Calculated properties

Task: estimate the r²SCAN result for a neutral K(i) center in CsKNa2Te2 (P4mm, no. 99) (24-atom host supercell).
Answer: largest host-atom relaxation distance 0.505 Å

Task: estimate the GGA-PBEsol result for Sr2PtZn (Amm2, no. 38).
Answer: lowest optical phonon frequency at Γ (imaginary shown as negative) 77.38 cm⁻¹

Task: estimate the GGA-PBEsol result for Bi substituting for Nb (6-fold site) in Ba5Nb4O15 (P-3m1) (1 in 4).
Answer: ΔE_sub 7.24 eV

Q: What does GGA-PBEsol give for BaCaPt2Ga2(11-20) surface (P-3m1, no. 164) (d_slab = 4.4 Å)?
A: The surface formation energy is 0.77 J/m2.